[TASK] C on Si's site near the interface of nitrided SiO2 on the polar faces of 4H-SiC, 1.1 Å into the 4H-SiC from interface 2, the C face, (000-1), of 4H-SiC against nitrided SiO2, at a site bonded to 2 C + 2 N (remark: one site in one model; includes a wider rearrangement of the stack; its rebonding leaves an atom further out short of a bond; the same calculation in HSE06 missed its lab check): effective Hubbard correlation energy U of the defect at charge 0 = 0.85 eV
[HSE06] interstitial O near the interface of amorphous HfO2 on amorphous InGaZnO4, 0.7 Å into the amorphous InGaZnO4 from interface 2, bonded to 1 Hf + 1 In + 1 O at charge +1, bonded to 2 Hf + 1 In at charge -2 (remark: one site in one model; the defect moves or rebonds away from this site; this method missed its lab check): effective Hubbard correlation energy U of the defect at charge -1 = -0.77 eV
[HSE06] a Ga vacancy near the interface of Al2SiO5 on GaN(0001), 6.1 Å into the GaN from interface 1, the Ga face, (0001), of GaN against Al2SiO5, at a site bonded to 4 N (remark: one site in one model; the defect moves or rebonds away from this site; a broken-symmetry spin state; this method missed its lab check): effective Hubbard correlation energy U of the defect at charge +1 = -0.91 eV
[r2SCAN] gallium vacancy near the interface of SiO2 with the (1-100) surface of GaN, 6.3 Å into the GaN from interface 1, at a site bonded to 4 N (remark: one site in one model; the defect moves or rebonds away from this site; the same calculation in HSE06 missed its lab check): effective Hubbard correlation energy U of the defect at charge +3 = 0.91 eV
[HSE06] interstitial H near the interface of Si3N4 on GaN(1-100), 2.2 Å into the GaN from interface 2, bonded to 1 N at charge +1, bonded to 3 Ga at charge -1 (remark: one site in one model; its rebonding leaves an atom further out short of a bond; the defect moves or rebonds away from this site; the H stays a proton, with its electrons on the stack's own atoms; this method missed its lab check): effective Hubbard correlation energy U of the defect at charge 0 = -0.47 eV
[HISS] interstitial H near the interface of amorphous La2O3 on amorphous SiO2, 4.0 Å into the amorphous La2O3 from interface 1, bonded to 1 La + 1 O at charge +1, bonded to 3 La at charge -1 (remark: one site in one model; includes a wider rearrangement of the stack; the H stays a proton, with its electrons on the stack's own atoms; a charge may be bound only by the small cell; the same calculation in HSE06 missed its lab check): effective Hubbard correlation energy U of the defect at charge 0 = -1.52 eV
[r2SCAN] N on O's site in amorphous Ga-Zn oxide (Ga:Zn = 2:1), at an O site originally bonded to Ga at 1.80 Å, Ga at 1.84 Å, Zn at 2.13 Å (remark: a learned potential made the glass; not checked against measurements, and a related check on crystals missed; a single hole may be bound too weakly; one site in one model; includes a lasting rearrangement of the glass): effective electron correlation energy (U) = 0.29 eV
[TASK] O vacancy in the vicinity of the a-HfO2/a-La2O3 interface, 5.2 Å into the amorphous HfO2 from interface 2, at a site bonded to 3 Hf (remark: one site in one model; includes a wider rearrangement of the stack; not converged with the cell's size; a lower structure may be missing; the same calculation in HSE06 missed its lab check): effective Hubbard correlation energy U of the defect at charge +1 = -0.52 eV
[HISS] interstitial silver near the interface between amorphous HfO2 and the underlying amorphous InGaZn4O7, 3.7 Å into the amorphous InGaZn4O7 from interface 2, bonded to 4 O at charge +5, bonded to 3 O + 3 Zn at charge +1 (remark: one site in one model; includes a wider rearrangement of the stack; involves a charge at which the stack's own anions bond to each other; the defect moves or rebonds away from this site; its depth differs with its charge): effective Hubbard correlation energy U of the defect at charge +3 = 0.98 eV, effective Hubbard correlation energy U of the defect at charge +2 = -1.11 eV
[HISS] O vacancy near the SiO2/Si0.75Ge0.25(110) interface, with Si0.75Ge0.25 strained to Si, 2.4 Å into the amorphous SiO2 from interface 1, at a site bonded to 2 Si (remark: one site in one model; not converged with the cell's size; the same calculation in HSE06 missed its lab check): effective Hubbard correlation energy U of the defect at charge +1 = -2.72 eV
[r2SCAN] N_O in amorphous In-Ga-Zn-O (In:Ga:Zn = 2:3:1), at an O site originally bonded to Ga at 1.98 Å, In at 2.14 Å, In at 2.20 Å, In at 2.28 Å (remark: a learned potential made the glass; not checked against measurements, and a related check on crystals missed; a single hole may be bound too weakly; one site in one model): effective electron correlation energy (U) = -1.31 eV
[HSE06] arsenic vacancy near the interface between Al2O3 and Ga-terminated GaAs(001), 1.7 Å into the GaAs from interface 1, the upper cation-terminated (001) face of GaAs against Al2O3, at a site bonded to 4 Ga (remark: one site in one model; the defect moves or rebonds away from this site; includes a wider rearrangement of the stack; not converged with the cell's size; this method missed its lab check): effective Hubbard correlation energy U of the defect at charge -1 = 0.59 eV, effective Hubbard correlation energy U of the defect at charge -2 = -0.90 eV
[TASK] In vacancy near the interface of Al2O3 on In-terminated InP(001), 3.5 Å into the InP from interface 1, the upper cation-terminated (001) face of InP against Al2O3, at a site bonded to 4 P (remark: one site in one model; the defect moves or rebonds away from this site; includes a wider rearrangement of the stack; the same calculation in HSE06 missed its lab check): effective Hubbard correlation energy U of the defect at charge 0 = -0.22 eV, effective Hubbard correlation energy U of the defect at charge -1 = -0.07 eV
[HSE06] Zn on Si's site near the interface of amorphous SiO2 on amorphous InGaZnO4, 1.1 Å into the amorphous SiO2 from interface 1, at a site bonded to 4 O (remark: one site in one model; includes a wider rearrangement of the stack; involves a charge at which the stack's own anions bond to each other; not converged with the cell's size; this method missed its lab check): effective Hubbard correlation energy U of the defect at charge +1 = 0.57 eV, effective Hubbard correlation energy U of the defect at charge 0 = 0.72 eV, effective Hubbard correlation energy U of the defect at charge -1 = -0.12 eV
[HISS] interstitial oxygen near the interface between amorphous Al2O3 and the underlying amorphous InGaZn4O7, 6.7 Å into the amorphous InGaZn4O7 from interface 1, bonded to 2 O at charge +2, bonded to 1 Ga + 1 In + 2 Zn at charge -2 (remark: one site in one model; the same calculation in HSE06 missed its lab check): effective Hubbard correlation energy U of the defect at charge +1 = -0.11 eV, effective Hubbard correlation energy U of the defect at charge 0 = 1.38 eV, effective Hubbard correlation energy U of the defect at charge -1 = -1.03 eV
[HISS] interstitial H near the amorphous SiO2/β-Ga2O3(-201) interface, 1.6 Å into the amorphous SiO2 from interface 2, bonded to 1 O at charge +1, bonded to 1 Ga at charge -1 (remark: one site in one model; the H stays a proton, with its electrons on the stack's own atoms; not converged with the cell's size; its depth differs with its charge; the same calculation in HSE06 missed its lab check): effective Hubbard correlation energy U of the defect at charge 0 = -3.82 eV
[HISS] near-interface Hf_In in an a-HfO2/a-In2O3 stack, 3.0 Å into the amorphous In2O3 from interface 1, at a site bonded to 6 O (remark: one site in one model; includes a wider rearrangement of the stack; involves a charge at which the stack's own anions bond to each other; not converged with the cell's size): effective Hubbard correlation energy U of the defect at charge +2 = -0.87 eV
[TASK] interstitial H near the interface of SiO2 on Si(001) (model 2), 0.1 Å into the Si from interface 1, bonded to 2 Si at charge +1, bonded to 1 Si at charge -1 (remark: one site in one model; includes a wider rearrangement of the stack; its rebonding leaves an atom further out short of a bond; its depth differs with its charge; the same calculation in HSE06 missed its lab check): effective Hubbard correlation energy U of the defect at charge 0 = -0.10 eV
[HISS] an interstitial O2 molecule in amorphous InGaZnO4 of low density (4.75 g/cm³), mean over sites beside voids (remark: a learned potential made the glass; not checked against measurements, and a related check on crystals missed): effective electron correlation energy (U) = 0.63 eV
[HSE06] interstitial oxygen near the interface between amorphous HfO2 and the underlying amorphous In3GaZn2O8, 4.3 Å into the amorphous In3GaZn2O8 from interface 2, bonded to 2 In + 2 Zn at charge +2, bonded to 3 In + 1 Zn at charge -2 (remark: one site in one model; includes a wider rearrangement of the stack; not converged with the cell's size; this method missed its lab check): effective Hubbard correlation energy U of the defect at charge -1 = -0.94 eV
[TASK] near-interface N_O in an a-Al2O3/a-InGaZnO4 stack, 1.8 Å into the amorphous InGaZnO4 from interface 2, at a site bonded to 2 In + 2 Zn (remark: one site in one model; includes a wider rearrangement of the stack; not converged with the cell's size; an unsure charge correction; the same calculation in HSE06 missed its lab check): effective Hubbard correlation energy U of the defect at charge +4 = 0.65 eV, effective Hubbard correlation energy U of the defect at charge +3 = -0.19 eV, effective Hubbard correlation energy U of the defect at charge +2 = -0.95 eV
[TASK] an O vacancy near the interface of amorphous Al2O3 on ZnO(11-20), 2.3 Å into the ZnO from interface 1, at a site bonded to 4 Zn (remark: one site in one model; the same calculation in HSE06 missed its lab check): effective Hubbard correlation energy U of the defect at charge +1 = -0.65 eV
[HSE06] V_P close to the coherent In0.5Ga0.5As/InP(001) heterointerface, In0.5Ga0.5As strained to InP, 5.2 Å into the InP from interface 1, at a site bonded to 4 In (remark: one site in one model; this method missed its lab check): effective Hubbard correlation energy U of the defect at charge +2 = -0.39 eV, effective Hubbard correlation energy U of the defect at charge +1 = 1.12 eV, effective Hubbard correlation energy U of the defect at charge 0 = -0.19 eV
[TASK] interstitial O in the near-interface region of the HfO2/GaN(0001) system, 4.4 Å into the amorphous HfO2 from interface 2, the N face, (000-1), of GaN against HfO2, bonded to 3 Hf + 1 O at charge 0, bonded to 4 Hf at charge -2 (remark: one site in one model; includes a wider rearrangement of the stack; not converged with the cell's size; the same calculation in HSE06 missed its lab check): effective Hubbard correlation energy U of the defect at charge -1 = -1.08 eV